First-principles data

formula	space group	theory	remark	result
bulk Janus 3R-MoSeS	-	PET-MAD-S 1.6+D3(BJ) (machine-learned potential)	-	polycrystalline shear modulus in the Voigt-Reuss-Hill approximation 37.16 GPa; Hill Young's modulus E_H 87.68 GPa; C11 189.6 GPa; C12 40.31 GPa; C13 8.04 GPa; C33 39.26 GPa
Ba4CdSnAs4 (barium cadmium tin arsenide)	Cm, monoclinic	DFT-PBEsol	doubtful	polycrystalline shear modulus in the Voigt-Reuss-Hill approximation 15.97 GPa; Hill Young's modulus E_H 41.39 GPa; ν (Hill average) 0.296; polycrystalline P-wave velocity 3.138 km s⁻¹; shear sound speed (polycrystalline) 1.690 km s⁻¹; Debye temperature Θ_D from the average sound velocity 176.8 K
TaMo3CN3	P3m1, trigonal	PET-OMat-S (machine-learned potential)	-	polycrystalline shear modulus in the Voigt-Reuss-Hill approximation 208.0 GPa; Hill Young's modulus E_H 519.6 GPa; C11 576.9 GPa; C12 210.7 GPa; C13 203.8 GPa; C33 727.8 GPa
ordered Ta0.5Nb0.5P2	Cm, monoclinic	PET-MAD-S 1.6 (machine-learned potential)	-	polycrystalline shear modulus in the Voigt-Reuss-Hill approximation 92.32 GPa; Hill Young's modulus E_H 226.7 GPa; ν (Hill average) 0.228; polycrystalline P-wave velocity 6.176 km s⁻¹; shear sound speed (polycrystalline) 3.668 km s⁻¹; Debye temperature Θ_D from the average sound velocity 479.5 K